Computed values

HSE06 gives N on O's site next to interstitial Cu in monoclinic HfO2 [P21/c] (remark: the host may rearrange around N_O–Cu_i(-2)) a pair binding energy (isolated defects minus complex) for Fermi energy at the conduction band edge of 0.11 eV.